Calculated properties

Within r²SCAN, Ga₄Ni₃Sr₃ (#160) is found to have an imaginary part of the dielectric constant due to interband transitions at 0.5 eV of 68, an imaginary part of the dielectric constant due to interband transitions at 0.75 eV of 53, an imaginary part of the dielectric constant due to interband transitions at 1 eV of 35, an imaginary part of the dielectric constant due to interband transitions at 1.25 eV of 31, an imaginary part of the dielectric constant due to interband transitions at 1.5 eV of 25 and an imaginary part of the dielectric constant due to interband transitions at 2 eV of 14.

Within r²SCAN, Ag₄BaGa₂ (#65) is found to have an energy width ΔE of the hyperbolic window of 0.00 eV and an average interband contribution to Im(ε) in the 800–2500 nm range of 29.

BaEu₂O₁₀Si₃ (#11) was studied in r²SCAN, where its mean Ba Bader volume equals 25.2 Å³, its mean Eu Bader volume equals 15.4 Å³, its mean Si Bader volume equals 2.8 Å³ and its mean O Bader volume equals 15.9 Å³.

IrPtW (#44) was studied in r²SCAN, where its mean W Bader volume equals 12.7 Å³, its mean Ir Bader volume equals 16.0 Å³ and its mean Pt Bader volume equals 16.1 Å³.